Mg11MnB4N12 (I4/mmm), intermediate defect pair by hybrid DFT (HSE06) → shortest distance between the two Mn atoms 3.863 Å
MnCd7As16 (C2), two dopants in close proximity by hybrid DFT (HSE06) → shortest distance between the two Mn atoms 4.205 Å